Computed values

[DFT-r2SCAN] ZnSe (space group F-43m) doped with 3.4×10²⁰ cm⁻³ Li occupying 1.56% of the Zn sublattice, periodically repeated neutral dopants, lattice constants fixed at the undoped r2SCAN values (remark: not checked against measurements): average linear lattice expansion if the cell were free to relax = -0.015 %, linear lattice dilation per unit dopant density = -0.43 Å3, calculated strain-only band gap change ΔEg on doping = 0.002 eV